Computed values

With r²SCAN ΔSCF, we obtain for a Ga atom (neighbours O at 1.81, 1.82, 1.84 and 1.86 Å; nearest metal In at 3.10 Å) in amorphous InGaZnO4 of low density (5.24 g/cm³) (defect-free, quenched sample 8) (remark: not checked against measurements; a learned potential made the glass) a XPS chemical shift ΔEb of the Ga 2p level relative to its mean in the defect-free film of -0.16 eV.